DFT results

Crystal  Space group  System  Theory  Surface energy [J/m²]
LaCuTeSe  P21/c, No. 14  (112) surface, terminated by Te (out of La2CuTeSe), with La2CuSe (out of La2CuTeSe) and Se beneath  r2SCAN+rVV10  0.81
CuGeF6  P-1, No. 2  (10-1) surface, F-terminated, with 2 F beneath  r²SCAN  0.36